First-principles data

Formula  Case  Theory  Remark  Change in transition-state energy from the clean surface, with both energies relative to the gas [eV]
reaction Ir(acac)(CO)2* + O* → Ir(acac)(CO)* + CO2* on Ir(111) precovered with 7.4 O per nm²  1.61 nm² cell, acac: acetylacetonate  RPBE//rev-vdW-DF2  the clean surface's value is doubtful; the barrier may be too low, as DFT didn't follow the whole path; the clean surface's cell may differ in width  1.58
RhCl(PF3)2* + B* → Rh(PF3)2* + BCl* over Rh(211) at an B precoverage of 11.2 per nm²  supercell area of 1.78 nm²  optB88-vdW//rev-vdW-DF2  the same calculation in rev-vdW-DF2 missed its lab check on clean surfaces' barriers; the clean surface was searched harder than the layer; the clean surface's cell may differ in width  0.40